DFT results

| formula | space group | case | functional | remark | electron capture barrier from Marcus theory (initial charge state 0) [eV] | Marcus-theory energy barrier to hole capture, initial charge -1 [eV] |
|---|---|---|---|---|---|---|
| β-Si3N4 | P63/m | Bi on Si's site, net spin 1 μB at charge 0 and 0 μB at charge -1, in a metastable form at charge -1 | DD-r2SCAN | one charge is never the lowest (negative U); such barriers missed their lab check, and real ones can be far lower | 1.92 | 1.61 |